formula & symmetry & case & method & remark & result & measured \\
\hline
PdPtSn$_2$S$_8$ & P$\bar{1}$, no. 2 & +1.2% isotropic strain within the (100) plane & r2SCAN+D3(BJ) & - & computed minimum direct energy gap 1.142 eV & - \\
Ga$_3$Al$_4$N$_7$ & R3m, no. 160 & - & PBEsol & - & lowest optical phonon frequency at Γ (imaginary shown as negative) 74.48 cm^-1; mean clamped-ion dielectric constant 5.138; direction-averaged lattice contribution to the thermal conductivity at room temperature 106.7 W m-1 K-1; κ$_{lat}$ ⊥ c at room temperature 132.8 W m-1 K-1; c-axis κ$_{lat}$ at room temperature 54.31 W m-1 K-1; Tr(κ$_L$)/3 at room temperature with zero isotopic mass variance 114.1 W m-1 K-1 & - \\
Sr$_2$Au & Fm$\bar{3}$m, no. 225 & - & HSE06 & - & computed bandgap energy 0.00 eV & - \\
MgCdSe$_2$ & Pmc2$_1$, no. 26 & - & r2SCAN & - & lowest optical phonon frequency at Γ (imaginary shown as negative) 36.44 cm^-1; direction-averaged lattice contribution to the thermal conductivity at room temperature 6.353 W m-1 K-1; Tr(κ$_L$)/3 at room temperature with zero isotopic mass variance 6.569 W m-1 K-1 & - \\
Ga3PAs2 & I-4m2 & +1.2% biaxial strain in the (001) plane & vdW-DF-cx & - & volume 22.9 Å³ per atom & - \\
Al2CO & R-3m & - & r2SCAN & - & mass per unit volume 3.447 g/cc; average nearest-neighbor distance ⟨d$_{NN}$⟩ 1.948 Å; a 3.060 Å; lattice parameter c 29.22 Å; minimum pair distance r$_{min}$ around Al sites 1.886 Å & Al2CO (wurtzite, P63mc): density = 3.09 g/cm³ (X-ray density) \\
MgCdSn$_2$P$_2$As$_2$ & P1, no. 1 & - & SevenNet-0 (machine-learned potential) & - & volume 27.2 Å³ per atom & - \\
magnesium orthogermanate & Imma, no. 74 & - & HSE06 & - & computed minimum direct energy gap 5.064 eV & Mg2GeO4 (spinel, Fd-3m): optical gap = 5.1 eV (film, spectroscopic ellipsometry) \\
La$_4$Zn$_4$Ge$_2$InSn & Imm2, no. 44 & - & PBEsol & - & formation energy per atom -0.59 eV/atom & - \\
Cd$_3$Zn$_3$S$_2$Te$_4$ & Cm, no. 8 & - & evGW0@r2SCAN & - & computed bandgap energy 1.30 eV & - \\
Ca$_6$AgAuSn$_4$ & I4/mmm, no. 139 & - & PET-OMat-S (machine-learned potential) & - & C$_{44}$ 24.11 GPa; Poisson's ratio (Voigt–Reuss–Hill average) 0.307; polycrystalline longitudinal sound velocity 3.370 km/s; polycrystalline shear wave velocity 1.779 km/s; Debye temperature from elastic wave velocities 196.8 K & - \\
Na$_2$PbI$_4$ & Cmmm, no. 65 & -1.2% isotropic strain within the (001) plane & r2SCAN & - & strain-induced change in total energy 0.834 meV per atom; mean in-plane stress (negative in compression) -0.290 GPa & - \\
CaScCu$_2$Al$_2$ & P$\bar{3}$m1, no. 164 & - & HSE12 & - & D(E) averaged from about 0.2 eV below to about 0.2 eV above E$_F$ 0.345 states/eV per atom; Voigt–Reuss–Hill shear modulus 43.25 GPa; Hill-averaged Young's modulus 105.2 GPa; C$_{11}$ 161.6 GPa; C$_{12}$ 45.88 GPa; C$_{13}$ 18.50 GPa & - \\
Cu2CdGeTe4 & I-42m & -1.6% uniaxial strain along [001] & PET-OMat-S+D3(BJ) (machine-learned potential) & - & volume 28.1 Å³ per atom & - \\
TiV$_2$MoO$_6$ & R3, no. 146 & - & PBEsol & without LO-TO splitting & highest optical phonon frequency at Γ 628 cm^-1 & - \\
LaPd2Al & R-3m & - & PBEsol & - & formation energy per atom -0.85 eV/atom & - \\